Calculations on a regular Si-O bond near the interface of nitrided SiO2 on Si(001) (0.9 Å into the amorphous SiO2 from interface 1, total charge 0, reaction: among the atoms of Si-O + H2, a step that breaks H-H and forms Si-H and O-H) with r2SCAN + harmonic transition-state theory (remark: one path at one site in one model; a more direct path may be much lower; a higher saddle may be missing; only H's modes are counted, with one too many at the saddle; no tunnelling; not checked against measurements) yield a kH/kD for the forward reaction at 125 °C of 0.4, a kH/kD for the forward reaction at 400 °C of 0.7, a reverse H/D kinetic isotope effect at 125 °C of 1.0 and a reverse H/D kinetic isotope effect at 400 °C of 1.0.

With r2SCAN + harmonic transition-state theory, we obtain for a-SiO₂/a-InGaZnO₄ interface with a nearby oxygen vacancy (5.9 Å into the amorphous SiO2 from interface 2, total charge 0, reaction: Si-Si + HF → Si-F + H-Si) (remark: one path at one site in one model; may include a change elsewhere in the stack; the reactants have a lower arrangement; only H's modes are counted; no tunnelling; not checked against measurements) a kH/kD for the forward reaction at 125 °C of 3.7 and a kH/kD for the forward reaction at 400 °C of 2.4.

With r2SCAN + harmonic transition-state theory, we obtain for a regular Si-O bond near the interface of SiO2 on Si0.75Ge0.25(001) strained to Si (0.8 Å into the amorphous SiO2 from interface 1, total charge 0, reaction: Si-O + H2 → Si-H + H-O) (remark: one path at one site in one model; only H's modes are counted; no tunnelling; not checked against measurements) a kH/kD for the forward reaction at 125 °C of 1.1, a kH/kD for the forward reaction at 400 °C of 1.5, a reverse H/D kinetic isotope effect at 125 °C of 3.1 and a reverse H/D kinetic isotope effect at 400 °C of 2.2.